First-principles data

r2SCAN run on frankdicksonite (BaF₂) finished: high-frequency dielectric constant ε_∞ = 2.27, ε_ion = 5.42, real part of the refractive index = 1.51, optical anisotropy Δn = 0.000, reflectivity below the band gap = 0.041, electronic polarizability = 4.22 Å³ per formula unit [observed: electronic permittivity = 2.15 (fluorite, 298 K), refractive index = 1.458 (at 4000 nm)]
HSE06 run on CuCo4InSe8 (F-43m) finished: high-frequency dielectric constant ε_∞ = 12.1, real part of the refractive index = 3.48, optical anisotropy Δn = 0.000, reflectivity below the band gap = 0.307, electronic polarizability = 50.1 Å³ per formula unit
r2SCAN run on YScO₄ (Cm) finished: high-frequency dielectric constant ε_∞ = 4.19, ε_ion = 8.66, real part of the refractive index = 2.05, optical anisotropy Δn = 0.171, reflectivity below the band gap = 0.118, electronic polarizability = 8.66 Å³ per formula unit
HSE06 run on Na₂S₄O₆·2H₂O (C2) finished: high-frequency dielectric constant ε_∞ = 2.47, real part of the refractive index = 1.57, optical anisotropy Δn = 0.132, reflectivity below the band gap = 0.049, electronic polarizability = 18.8 Å³ per formula unit
r2SCAN and r2SCAN+rVV10 run on BiYTe₃ (R3m) finished: high-frequency dielectric constant ε_∞ = 13.2, ε_ion = 17.5, real part of the refractive index = 3.63, optical anisotropy Δn = 0.519, reflectivity below the band gap = 0.323, electronic polarizability = 33.1 Å³ per formula unit
r2SCAN and r2SCAN+rVV10 run on Ba₃Se₂S (C2/c) finished: high-frequency dielectric constant ε_∞ = 4.67, ε_ion = 7.65, real part of the refractive index = 2.16, optical anisotropy Δn = 0.000, reflectivity below the band gap = 0.135, electronic polarizability = 27.5 Å³ per formula unit
r2SCAN+rVV10 and HSE06 run on MnK₂P₂S₆ (P2₁/c) finished: high-frequency dielectric constant ε_∞ = 4.04, ε_ion = 4.20, real part of the refractive index = 2.01, optical anisotropy Δn = 0.251, reflectivity below the band gap = 0.113, electronic polarizability = 31.9 Å³ per formula unit
HSE06 run on VInCa₂O₆ (P2₁/c) finished: high-frequency dielectric constant ε_∞ = 5.00, real part of the refractive index = 2.24, optical anisotropy Δn = 0.032, reflectivity below the band gap = 0.146, electronic polarizability = 16.0 Å³ per formula unit